Within PBEsol, the (010) GeSi2N4 surface (space group P21/m, #11) (5.9 Å thin film) is found to have an E_vac − E_VBM of 6.24 eV.